Computed values

PET-OMat-S (machine-learned potential) run on SnGe (P21), (001) surface, 15.1 Å film, hydrogen-capped finished: excess energy per unit surface area vs. the bulk and free H2 molecules = 0.583 J/m^2
PET-OMat-S (machine-learned potential) run on Ge2Sn(110) surface (Imma), H-capped slab of thickness 6.0 Å finished: excess energy per unit surface area vs. the bulk and free H2 molecules = 0.306 J/m^2
PET-OMat-S (machine-learned potential) run on GeSi5(001) surface (P21/m), H-capped slab of thickness 9.5 Å finished: excess energy per unit surface area vs. the bulk and free H2 molecules = 0.069 J/m^2
DFT-PBEsol run on SnGe3 (P2/m), (100) surface, 20.5 Å film, hydrogen-capped (remark: doubtful: a label or description may not fit the structure that was computed) finished: excess energy per unit surface area vs. the bulk and free H2 molecules = 0.293 J/m^2
hybrid DFT (HSE06) run on Ge4Sn3(001) surface (C2/m), H-capped slab of thickness 12.8 Å (remark: doubtful: it includes the strain energy of another functional's geometry) finished: excess energy per unit surface area vs. the bulk and free H2 molecules = 0.444 J/m^2
PET-MAD-S 1.6 (machine-learned potential) run on Si (P21/m), (010) surface, 5.8 Å film, hydrogen-capped finished: excess energy per unit surface area vs. the bulk and free H2 molecules = 0.184 J/m^2
SG4 run on Ge2Si(001) surface (C2), H-capped slab of thickness 12.1 Å (remark: doubtful: it includes the strain energy of another functional's geometry) finished: excess energy per unit surface area vs. the bulk and free H2 molecules = 0.467 J/m^2
DFT-PBEsol run on Ge(100) surface (P42/mnm), H-capped slab of thickness 11.2 Å finished: excess energy per unit surface area vs. the bulk and free H2 molecules = 0.297 J/m^2
DFT-PBEsol run on ordered Si0.5Sn0.5(10-10) surface (P-3m1), H-capped slab of thickness 14.7 Å finished: excess energy per unit surface area vs. the bulk and free H2 molecules = 0.287 J/m^2
DFT (r2SCAN) run on Ge5Si (P21/m), (010) surface, 8.0 Å film, hydrogen-capped finished: excess energy per unit surface area vs. the bulk and free H2 molecules = 0.290 J/m^2
r2SCAN+SOC run on CGe4Sn(100) surface (I-4m2), H-capped slab of thickness 3.8 Å (remark: doubtful: it includes the strain energy of another functional's geometry) finished: excess energy per unit surface area vs. the bulk and free H2 molecules = -0.058 J/m^2
DFT (LDA) run on ordered Sn0.4Ge0.2Si0.4(001) surface (C2/m), H-capped slab of thickness 11.5 Å (remark: doubtful: it includes the strain energy of another functional's geometry) finished: excess energy per unit surface area vs. the bulk and free H2 molecules = 0.390 J/m^2